Calculated properties

Compound	Symmetry	Case	Functional	Result	measured
VOF	P41212, no. 92	transition: Curie	r²SCAN fit to orders	paramagnetic Curie temperature θp by total-energy mapping of magnetic orders 285 K; magnon band width W_mag (fit to spin configurations) 126 meV; magnon stiffness by total-energy mapping analysis 132 meV Å²	VOF (rutile, P42/mnm): Curie-Weiss temperature -10 K
Ba2YInS5	Cmc21, no. 36	-	r²SCAN+rVV10	formation energy -2.1 eV atom⁻¹	-
LaNi4Ga	Cmmm, no. 65	-	r²SCAN+rVV10	total magnetic moment per atom 0.0 μ_B/atom	-
CrMn6C3	P63mc, no. 186	-	GGA-PBE	ρ 7.74 g/cm3; formation energy with respect to competing phases 15 meV atom⁻¹; E_coh per atom 5.18 eV atom⁻¹; density of states at the Fermi level 1.05 per eV per atom	-